crystal	symmetry	case	theory	remark	result
Sr2SeSO2	Cc	+3% isotropic strain within the (001) plane	GGA-PBEsol	-	total energy per atom referenced to zero strain 10.74 meV atom⁻¹; ⟨σ∥⟩ (tension positive) 2.618 GPa
cubic NbSrO3	-	+2.4% (001) biaxial strain, out-of-plane dimension fixed	AM05	doubtful: it includes the strain energy of another functional's geometry	total energy per atom referenced to zero strain 39.38 meV atom⁻¹
tetragonal zinc(II) fluoride	-	sheared by +0.75% between the [001] and [100] axes	PBE+D3(BJ)	-	total energy per atom referenced to zero strain 0.081 meV atom⁻¹; τ 0.252 GPa
ZrTiS4	P-3m1	+2.4% biaxial strain in the (0001) plane, other dimensions held	PBE+D3(BJ)	-	total energy per atom referenced to zero strain 11.01 meV atom⁻¹; ⟨σ∥⟩ (tension positive) 3.689 GPa
Ti2LaKO6	Amm2	uniaxially strained by +2% along [001]	GGA-PBE	-	total energy per atom referenced to zero strain 2.031 meV atom⁻¹; longitudinal stress in uniaxial tension (+) or compression (−) 2.853 GPa
rhombohedral Al4C3	R-3m	+2% uniaxial strain along [0001]	GGA-PBEsol	-	total energy per atom referenced to zero strain 4.973 meV atom⁻¹; longitudinal stress in uniaxial tension (+) or compression (−) 6.792 GPa
MoSe2	-	sheet, +1% biaxial strain in its plane	GGA-PBEsol	-	total energy per atom referenced to zero strain 2.636 meV atom⁻¹; average in-plane stress σ2D (+ tensile, − compressive) 1.387 N/m
Pb2SSe	R-3m	+4.5% isotropic strain within the (0001) plane	GGA-PBE	-	total energy per atom referenced to zero strain 24.64 meV atom⁻¹; ⟨σ∥⟩ (tension positive) 2.995 GPa
In2GaAlO6	P-6m2	-2% biaxial strain in the (11-20) plane	MACE-MPA-0 (machine-learned potential)	-	total energy per atom referenced to zero strain 7.346 meV atom⁻¹; ⟨σ∥⟩ (tension positive) -5.035 GPa
Ni2TiHfSi4	Pm	uniaxially strained by +1% along [100]	MACE-MPA-0 (machine-learned potential)	-	total energy per atom referenced to zero strain 0.668 meV atom⁻¹; longitudinal stress in uniaxial tension (+) or compression (−) 1.516 GPa
MnFe3	R-3m	+0.5% biaxial strain in the (11-20) plane	MEAM (force field)	-	total energy per atom referenced to zero strain 0.602 meV atom⁻¹; ⟨σ∥⟩ (tension positive) 1.609 GPa
WMoSe4	-	sheet, +1% biaxial strain in its plane	MACE-MPA-0 (machine-learned potential)	-	total energy per atom referenced to zero strain 2.991 meV atom⁻¹; average in-plane stress σ2D (+ tensile, − compressive) 1.462 N/m
OsNa2O4	P-62m	-3.6% (0001) biaxial strain, out-of-plane dimension fixed	GGA-PBE	doubtful	total energy per atom referenced to zero strain 15.39 meV atom⁻¹
HfWO5	Pc	+3% shear strain between [010] and [100]	PET-MAD-S 1.6 (machine-learned potential)	-	total energy per atom referenced to zero strain 1.903 meV atom⁻¹; τ 1.447 GPa
chromium(III) nitride (CrN)	I4/mmm	+2.4% isotropic strain within the (001) plane	MACE-MPA-0 (machine-learned potential)	-	total energy per atom referenced to zero strain 8.917 meV atom⁻¹; ⟨σ∥⟩ (tension positive) 6.349 GPa
tungsten(IV) sulfide (WS2)	-	isolated sheet, uniaxial strain εyy = -0.75%, y in-plane and ⊥ shortest lattice vector	GGA-PBE	-	total energy per atom referenced to zero strain 0.793 meV atom⁻¹; in-plane uniaxial stress (+ tensile, − compressive) -1.048 N/m
Cu2AgNi	I-4m2	uniaxially strained by -1.2% along [110]	PET-MAD-S 1.6 (machine-learned potential)	-	total energy per atom referenced to zero strain 0.897 meV atom⁻¹; longitudinal stress in uniaxial tension (+) or compression (−) -1.879 GPa
14H-SiC	P3m1	+0.8% biaxial strain in the (0001) plane	MACE-MPA-0 (machine-learned potential)	-	total energy per atom referenced to zero strain 2.393 meV atom⁻¹; ⟨σ∥⟩ (tension positive) 4.487 GPa
hafnium titanate (HfTiO4)	Pc	-1.5% isotropic strain within the (010) plane	GGA-PBEsol	-	total energy per atom referenced to zero strain 6.912 meV atom⁻¹; ⟨σ∥⟩ (tension positive) -6.775 GPa
NiCo2Pd	P21/m	+2% isotropic strain within the (100) plane	PET-OMat-S (machine-learned potential)	-	total energy per atom referenced to zero strain 9.836 meV atom⁻¹; ⟨σ∥⟩ (tension positive) 6.395 GPa
SbNb2AsO10	Pm	+3.6% biaxial strain in the (001) plane	PET-OMAD-S (machine-learned potential)	-	total energy per atom referenced to zero strain 30.25 meV atom⁻¹; ⟨σ∥⟩ (tension positive) 10.03 GPa
FeNi3	C2/m	+1% (001) biaxial strain, out-of-plane dimension fixed	EAM (force field)	-	total energy per atom referenced to zero strain 2.479 meV atom⁻¹; ⟨σ∥⟩ (tension positive) 3.485 GPa
D019 GaTi3	-	uniaxially strained by -1.5% along [11-20]	PET-MAD-S 1.6+D3(BJ) (machine-learned potential)	-	total energy per atom referenced to zero strain 1.600 meV atom⁻¹; longitudinal stress in uniaxial tension (+) or compression (−) -2.359 GPa
SnPbSeTe	P4/mmm	+1.5% uniaxial strain along [001]	GGA-PBE	-	total energy per atom referenced to zero strain 2.330 meV atom⁻¹; longitudinal stress in uniaxial tension (+) or compression (−) 1.530 GPa
Hf3ZrO8	P-4m2	+1.2% biaxial strain in the (001) plane	PET-OMAD-S (machine-learned potential)	-	total energy per atom referenced to zero strain 5.342 meV atom⁻¹; ⟨σ∥⟩ (tension positive) 6.481 GPa
Ti2CaBaO6	Pmm2	uniaxially strained by +3% along [010]	GGA-PBE	-	total energy per atom referenced to zero strain 5.498 meV atom⁻¹; longitudinal stress in uniaxial tension (+) or compression (−) 4.685 GPa
CdSeMoO6	-	isolated sheet, biaxial in-plane strain ε = +0.5%	r²SCAN	-	total energy per atom referenced to zero strain 0.106 meV atom⁻¹; average in-plane stress σ2D (+ tensile, − compressive) 0.654 N/m
ZnCd3S4	P-43m	+1% (001) biaxial strain, out-of-plane dimension fixed	GGA-PBEsol	-	total energy per atom referenced to zero strain 1.957 meV atom⁻¹; ⟨σ∥⟩ (tension positive) 1.327 GPa
GaAl5N6	P31m	uniaxially strained by -4.5% along [0001]	PET-OMat-S (machine-learned potential)	-	total energy per atom referenced to zero strain 21.91 meV atom⁻¹; longitudinal stress in uniaxial tension (+) or compression (−) -13.42 GPa
AuSrAs	P63/mmc	+3% (10-10) biaxial strain, out-of-plane dimension fixed	r²SCAN	-	total energy per atom referenced to zero strain 18.21 meV atom⁻¹; ⟨σ∥⟩ (tension positive) 3.653 GPa
cubic BaSnO3	Pm-3m	-1.2% biaxial strain in the (110) plane	rigid-ion Morse (force field)	-	total energy per atom referenced to zero strain 4.044 meV atom⁻¹; ⟨σ∥⟩ (tension positive) -3.917 GPa
Mg2CdZn3O6	Pmmm	+1.6% biaxial strain in the (001) plane, other dimensions held	r²SCAN	-	total energy per atom referenced to zero strain 6.491 meV atom⁻¹; ⟨σ∥⟩ (tension positive) 6.227 GPa